| Compound | Symmetry | System | Functional | Result |
|---|---|---|---|---|
| orthorhombic Mg₈Au₃Sn₂(010) surface | Cmmm, orthorhombic | film thickness 13.7 Å | MACE-MPA-0 (machine-learned potential) | surface energy 0.61 J/m2 |
| tetragonal Sr₂Ir₃PtGa₄ | P4̄m2, tetragonal | neutral Pt self-interstitial, periodic cell with 30 atoms | r2SCAN | largest shift of a host atom 0.499 Å |